Computed values

## intermetallic UPd5Al2 (I4/mmm)
DFT-r2SCAN results
rigidity modulus: 52.1 GPa
modulus of elasticity in tension: 140 GPa
ν: 0.34
ρ: 10.6 g/cm³
hydrostatic bulk modulus: 149 GPa
universal anisotropy index (5G_V/G_R + K_V/K_R − 6): 0.17

## TlPbSnBr6 (P-31c)
r2SCAN+rVV10 results
per-atom electron population of the occupied Tl(6s) states: 1.9
DOS-weighted average of E − E_VBM over occupied Tl 6s states: -4.35 eV
per-atom electron population of the occupied Tl(6p) states: 0.8
per-atom electron population of the occupied Pb(6s) states: 2.0
DOS-weighted average of E − E_VBM over occupied Pb 6s states: -7.46 eV
per-atom electron population of the occupied Pb(6p) states: 1.3

## Cs2TeO3 (P321)
r2SCAN+rVV10 results
ratio of bulk modulus to shear modulus: 2.93
compressional wave velocity: 2.71 km s⁻¹
shear wave velocity: 1.31 km s⁻¹
mean sound velocity v_m: 1.47 km s⁻¹
T_Debye: 149 K
minimum phonon thermal conductivity: 0.34 W/(m K)

## intermetallic Rh2PtZn4 (I4/mmm)
DFT-r2SCAN results
remark: metallic, and in good metals electrons carry most of the heat
ratio of bulk modulus to shear modulus: 2.21
compressional wave velocity: 4.99 km s⁻¹
shear wave velocity: 2.65 km s⁻¹
mean sound velocity v_m: 2.96 km s⁻¹
T_Debye: 358 K
minimum phonon thermal conductivity: 0.95 W/(m K)